Simulation summary

We ran SevenNet-l3i5 (machine-learned potential) on intermetallic IrAg7 (Fm-3m, #225) (on the lattice of IrPd7) and found that its bulk elastic modulus is 202 GPa.
We ran DFT (LDA) on AsBiCd2Cs2 (P4mm, #99) and found that its bulk elastic modulus is 28 GPa.
When intermetallic LuCu4 (I4/m, #87) is calculated with DFT-PBEsol, the bulk elastic modulus is 117 GPa.
When intermetallic LaAu4Al3 (P4/mmm, #123) is calculated with HISS, the bulk elastic modulus is 102 GPa.